First-principles data

When the reaction Ru(acac)3 → Ru(acac)2* + acac* (Ru(acac)3 = tris(acetylacetonato)ruthenium) on amorphous HfO$_2$ with 6.7 OH per 100 Å² of surface (2.39 nm² periodic slab model) is calculated with optB88-vdW//r2SCAN+rVV10 (remark: r2SCAN+rVV10 missed its lab check on barriers; a higher saddle may lie on the way; a lower path may exist; one patch of a glass that a learned potential made; the saddle covers only part of the step), the activation energy from the adsorbed state is 1.86 eV and the E$_{TS}$ relative to the separated reactants is 0.18 eV.